the gas-phase dissociative ionization e⁻ + CF3CH2I → CF3CH2⁺ (rearranged) + I + 2 e⁻, parent molecule: 1,1,1-trifluoro-2-iodoethane / r2SCAN-D4//ωB97X-D3(BJ) / 0 K thermochemical threshold energy: 11.19 eV
HfO₂ (monoclinic, P21/c), in-plane cell vectors of the polar phase's (111) plane scaled by +3% biaxial strain, own orientation of lowest energy / r2SCAN+rVV10 / Hf effective coordination number: 6.7 / mean bond distance of Hf to its bonded neighbours: 2.129 Å / O effective coordination number: 3.4 / mean bond distance of O to its bonded neighbours: 2.127 Å
a parallel bilayer of BN sliding from Ab Bc to Ab Ca stacking, under a vertical pressure of 4 GPa, sites lettered from the bottom, anions in capitals / DFT (LDA) (remark: the same calculation in r2SCAN+rVV10 missed its lab check) / shear soliton width (Frenkel-Kontorova model): 4.41 nm
isolated Au adatom on clean β-Si₃N₄(0001) / transition-state theory on HSE06//r2SCAN+rVV10 with r2SCAN+rVV10's prefactor (remark: the same calculation in r2SCAN+rVV10 missed its lab check on barriers; the surface is metastable, as it has a lower form) / single-path hopping rate in the most favourable direction at 25 °C: 3.4e-14 s⁻¹ / single-path hopping rate in the most favourable direction at 100 °C: 5.9e-09 s⁻¹ / single-path hopping rate in the most favourable direction at 250 °C: 0.0055 s⁻¹ / single-path hopping rate in the most favourable direction at 400 °C: 11 s⁻¹
TaSi₂ (space group P6₂22), Si-site Ti (Ti(Si)) / DFT-r2SCAN (remark: not checked against measurements) / heat of solution of titanium (references: bulk Ti and bulk Si): 0.86 eV
addition of one C₃H₆NO₃⁻ ligand to [Cu(H₂O)₄]⁺ in water to form neutral [Cu(C₃H₆NO₃)(H₂O)₂] with loss of 2 H₂O, ligand, in any protonation state: L-serinate / r2SCAN-D4/SMD//B3LYP-D4 with 12 explicit outer waters (remark: the same calculation in ωB97M-V/SMD missed its lab check; the method's mean absolute error on like measurements is 1.9 log units) / base-10 logarithm of the binding constant K at 25 °C: 6.9
Y-doped antipolar orthorhombic Pbca ZrO₂ with 6.25% Y on the cation sites and 1.56% charge-compensating O vacancies on the O sites, in-plane cell vectors of the polar phase's (111) plane scaled by +1% biaxial strain, own orientation of lowest energy, one special quasi-random Zr₃₀Y₂O₆₃ cell / DFT (LDA) (remark: not checked against measurements) / pseudocubic short-axis length: 5.031 Å / intermediate pseudo-cubic cell parameter: 5.080 Å / pseudocubic long-axis length: 5.234 Å
α-cristobalite SiO₂(101) slab terminated by 4.9 single Si–OH groups per nm² of surface, etch step (*O)2(*S)SiF + HF(g) + HF(g) → (*O)2SiF2 + *SH + HF(g) (HF breaking the Si-S back bond, with a second HF as the proton's relay; S in place of one of the site's O neighbours), in-plane cell area of 1.63 nm² / RPBE//r2SCAN+rVV10 (remark: r2SCAN+rVV10 missed its lab check on barriers) / energy barrier from the adsorbed reactants to the transition state: 1.61 eV / TS energy relative to isolated reactants: 0.95 eV / transition-state energy relative to the adsorbed products: 0.32 eV
cyclo[CH(O)CHCHCHCHCH](ad) → C₆H₆(ad) + O(ad) on rhodium (211) / harmonic transition-state theory on r2SCAN+rVV10//rev-vdW-DF2 (remark: the same calculation in rev-vdW-DF2 missed its lab check on barriers; the slab's lower magnetic state isn't used) / lg(k_fwd/s⁻¹) at 200 °C: 6.4 / lg(k_fwd/s⁻¹) at 300 °C: 7.6 / lg(k_fwd/s⁻¹) at 400 °C: 8.5 / log10(k_rev/s⁻¹) at 300 °C, per site at unit coverages: -3.5
amorphous phase of In-Ga-Zn-O with 5:1:3 cation stoichiometry, O atom (bonded to 2 In and 1 Ga at 1.80 to 2.19 Å), non-defective cell, melt-quench realization 1 / r2SCAN with semicore states (remark: such values missed their lab check; a learned potential made the glass) / ¹⁷O quadrupolar coupling constant C_Q: 4.04 MHz
water-induced In–O bond scission in aqueous InF₂(H₂O)-OIn(OH)₂(H₂O) (a molecular model of In₂O₃), model with 3 extra explicit waters, bond hydrolysis in pure water / r2SCAN-D4/SMD//B3LYP-D4 (remark: this method missed its lab check; the metal has fewer neighbors than in many solids, so may react far more easily than its film; the metal may hold too few waters; ωB97M-V's barriers on metals are below measured ones; forms with a further bridge, which can be much lower, were left out) / Gibbs free energy barrier at 25 °C (largest rise from the reactants or any preceding minimum): 47.2 kJ mol⁻¹ / per-bond log10 TST rate (rate in s⁻¹) in water alone at T = 25 °C: 4.5
amorphous phase of In-Ga-Zn-O with 2:1:1 cation stoichiometry, O atom (neighbours Ga at 1.85 Å (which has 4 O), In at 2.14 Å (5 O), In at 2.16 Å (4 O), In at 2.62 Å (6 O); 2.67 Å from the defect) at interstitial H (charge -1; as H on metal; nearest metals In at 1.9 Å, In at 1.9 Å, In at 2.9 Å, Zn at 3.3 Å and Ga at 3.4 Å) / DFT-r2SCAN (remark: not checked against measurements; a learned potential made the glass; usually not the lowest form at this charge; without the cell's charged background, about 0.2 eV higher per unit of positive charge; with the core hole its sign may differ) / O 1s XPS binding energy shift (initial-state approximation) referenced to the mean of all O sites in the defect-free film: 0.10 eV / defect-induced initial-state shift in the O 1s binding energy of the same atom: 0.64 eV